First-principles data

At the DFT-HSE06 level, Fe5Pd4Pt in #123 (remark: doubtful: the cell isn't fully relaxed) shows an electronic density of states near the Fermi level (within about 0.4 eV) of 0.396 states/eV per atom, a spin polarization ratio near the Fermi energy of -52.15 % and a largest atomic spin magnetic moment of 3.536 Bohr magnetons.
At the MACE-MPA-0 (machine-learned potential) level, Pb substituting for Ga in Cr2GaC MAX phase in P63/mmc (1 in 8) shows a substitution energy E_sub of 1.9 eV.
According to DFT (LDA), Ag_Mg in In2Mg in #139 (1-in-9 replacement) (remark: doubtful: it includes the strain energy of another functional's geometry) has a substitution energy E_sub of 0.2 eV.
According to PET-OMat-S (machine-learned potential), Co_Pd (site 2 of 3) in Hf4Pd3Rh in #6 (1-in-12 replacement) has a substitution energy E_sub of 0.6 eV.